- YPS (space group Pnma, orthorhombic): r²SCAN+rVV10 ρ 4.25 g/cc, energy relative to the most stable decomposition products -61 meV/atom, atomization energy per atom 5.50 eV/atom
- Hf<sub>2</sub>S (space group P6<sub>3</sub>/mmc, hexagonal): DFT-r2SCAN ρ 11.15 g/cc, energy relative to the most stable decomposition products -41 meV/atom, atomization energy per atom 6.44 eV/atom, N(E<sub>F</sub>) 0.37 per eV per atom; vs experiment: density 11 g/cm³ (x-ray)
- Zr6F (space group R-3), no spin: DFT-r2SCAN ρ 6.44 g/cc, atomization energy per atom 5.61 eV/atom, N(E<sub>F</sub>) 1.086 per eV per atom
- Y<sub>2</sub>PtSn (space group Fm-3m, cubic): DFT-r2SCAN ρ 8.51 g/cc, energy relative to the most stable decomposition products 197 meV/atom, atomization energy per atom 5.22 eV/atom, N(E<sub>F</sub>) 0.43 per eV per atom
- orthorhombic ZnGeN<sub>2</sub> (space group Pna2<sub>1</sub>, orthorhombic): r²SCAN+rVV10 ρ 6.09 g/cc, energy relative to the most stable decomposition products -238 meV/atom, atomization energy per atom 4.21 eV/atom
- Ni<sub>3</sub>Zn (space group I4/mmm, tetragonal): DFT-r2SCAN ρ 9.09 g/cc, energy relative to the most stable decomposition products 20 meV/atom, atomization energy per atom 3.96 eV/atom, N(E<sub>F</sub>) 0.78 per eV per atom
- ScMn6Sn4Ge2 (space group P6/mmm): DFT-r2SCAN ρ 7.29 g/cc, energy relative to the most stable decomposition products 13 meV/atom, atomization energy per atom 3.60 eV/atom, N(E<sub>F</sub>) 0.56 per eV per atom
- VAg<sub>20</sub>Au<sub>15</sub> (space group Pmm2, orthorhombic): DFT-r2SCAN ρ 13.74 g/cc, energy relative to the most stable decomposition products 35 meV/atom, atomization energy per atom 3.19 eV/atom, N(E<sub>F</sub>) 0.25 per eV per atom
- WMoO<sub>4</sub> (space group P-1, triclinic): r²SCAN+rVV10 ρ 8.63 g/cc, energy relative to the most stable decomposition products -11 meV/atom, atomization energy per atom 6.44 eV/atom, N(E<sub>F</sub>) 0.18 per eV per atom
- Hf3Cu3N (space group Fd-3m): DFT-r2SCAN ρ 12.20 g/cc, energy relative to the most stable decomposition products 12 meV/atom, atomization energy per atom 5.78 eV/atom, N(E<sub>F</sub>) 0.63 per eV per atom
- Ti4Ta2C5F (space group C2/m): DFT-r2SCAN ρ 8.07 g/cc, atomization energy per atom 7.33 eV/atom, N(E<sub>F</sub>) 0.264 per eV per atom
- PbSb<sub>2</sub>Te<sub>4</sub> (space group R-3m, rhombohedral): r²SCAN+rVV10 ρ 6.83 g/cc, atomization energy per atom 2.87 eV/atom
- Ga<sub>3</sub>AlP<sub>4</sub> (space group P-43m, cubic): r²SCAN+rVV10 ρ 3.71 g/cc, energy relative to the most stable decomposition products 3 meV/atom, atomization energy per atom 3.95 eV/atom
- Sc<sub>8</sub>Al<sub>4</sub>C<sub>3</sub>N (space group R-3m, rhombohedral), spin-restricted: DFT-r2SCAN ρ 3.14 g/cc, atomization energy per atom 5.35 eV/atom, N(E<sub>F</sub>) 0.32 per eV per atom
- Cu2MgSiSeS3 (space group Cm): r²SCAN+rVV10 ρ 3.84 g/cc, energy relative to the most stable decomposition products 20 meV/atom, atomization energy per atom 4.14 eV/atom
- NiZnGa (space group P42/mmc): DFT-r2SCAN ρ 7.28 g/cc, energy relative to the most stable decomposition products 42 meV/atom, atomization energy per atom 3.28 eV/atom, N(E<sub>F</sub>) 0.37 per eV per atom
- CuAlP<sub>2</sub>S<sub>6</sub> (space group R3, rhombohedral): r²SCAN+rVV10 ρ 2.90 g/cc, energy relative to the most stable decomposition products 3 meV/atom, atomization energy per atom 3.89 eV/atom
- TiNiSi-type LaPtSn (space group Pnma, orthorhombic): DFT-r2SCAN ρ 10.37 g/cc, energy relative to the most stable decomposition products 14 meV/atom, atomization energy per atom 5.44 eV/atom, N(E<sub>F</sub>) 0.67 per eV per atom
- CeZr<sub>6</sub>O<sub>14</sub> (space group Pmm2, orthorhombic): r²SCAN+rVV10 ρ 6.27 g/cc, energy relative to the most stable decomposition products 39 meV/atom, atomization energy per atom 7.57 eV/atom
- Y<sub>16</sub>VRh<sub>15</sub> (space group Fm-3m, cubic): DFT-r2SCAN ρ 7.78 g/cc, energy relative to the most stable decomposition products 20 meV/atom, atomization energy per atom 5.56 eV/atom, N(E<sub>F</sub>) 0.38 per eV per atom
- Nb7InGa24 (space group P4/mmm): DFT-r2SCAN ρ 7.86 g/cc, energy relative to the most stable decomposition products 88 meV/atom, atomization energy per atom 3.83 eV/atom, N(E<sub>F</sub>) 0.27 per eV per atom
- Ti<sub>3</sub>V<sub>2</sub>Mn<sub>3</sub> (space group Immm, orthorhombic): DFT-r2SCAN ρ 6.25 g/cc, energy relative to the most stable decomposition products 45 meV/atom, atomization energy per atom 4.24 eV/atom, N(E<sub>F</sub>) 0.77 per eV per atom
- Y4InN3 (space group P63/mmc): DFT-r2SCAN ρ 5.95 g/cc, energy relative to the most stable decomposition products 31 meV/atom, atomization energy per atom 5.75 eV/atom, N(E<sub>F</sub>) 0.23 per eV per atom
- Zr<sub>3</sub>N<sub>2</sub> (space group Immm, orthorhombic): DFT-r2SCAN ρ 6.84 g/cc, atomization energy per atom 6.93 eV/atom, N(E<sub>F</sub>) 0.387 per eV per atom
- Mg<sub>3</sub>Ag<sub>4</sub>In (space group R-3m, rhombohedral): DFT-r2SCAN ρ 7.02 g/cc, energy relative to the most stable decomposition products 0 meV/atom, atomization energy per atom 2.57 eV/atom, N(E<sub>F</sub>) 0.24 per eV per atom
- AgAlSeS (space group Cc, monoclinic): DFT-r2SCAN ρ 4.48 g/cc, energy relative to the most stable decomposition products 4 meV/atom, atomization energy per atom 3.81 eV/atom
- triclinic Hg7Cd8AuTe8S8 (space group P1): r²SCAN+rVV10 ρ 6.72 g/cc, energy relative to the most stable decomposition products 100 meV/atom, atomization energy per atom 2.38 eV/atom, N(E<sub>F</sub>) 0.20 per eV per atom
- AgPtAsS<sub>2</sub> (space group Cmc2<sub>1</sub>, orthorhombic): r²SCAN+rVV10 ρ 7.67 g/cc, energy relative to the most stable decomposition products -7 meV/atom, atomization energy per atom 4.07 eV/atom
- MnNb<sub>2</sub>Te<sub>6</sub> (space group C2/m, monoclinic): DFT-r2SCAN ρ 6.67 g/cc, energy relative to the most stable decomposition products 42 meV/atom, atomization energy per atom 3.77 eV/atom, N(E<sub>F</sub>) 0.49 per eV per atom
- Ba<sub>5</sub>Sb<sub>4</sub> (space group Cmce, orthorhombic): r²SCAN+rVV10 ρ 5.32 g/cc, energy relative to the most stable decomposition products -38 meV/atom, atomization energy per atom 3.79 eV/atom; vs experiment: Ba5Sb4 (Gd5Si4 type, Pnma): density 5.37 g/cm³ (X-ray density, X-ray diffraction)
- Gd<sub>3</sub>Pd<sub>6</sub>Al<sub>2</sub> (space group Im-3m, cubic): DFT-r2SCAN ρ 9.11 g/cc, energy relative to the most stable decomposition products 25 meV/atom, atomization energy per atom 4.87 eV/atom, N(E<sub>F</sub>) 0.34 per eV per atom
- Ag<sub>2</sub>TeS<sub>3</sub> (space group Cc, monoclinic): r²SCAN+rVV10 ρ 5.39 g/cc, energy relative to the most stable decomposition products -5 meV/atom, atomization energy per atom 3.10 eV/atom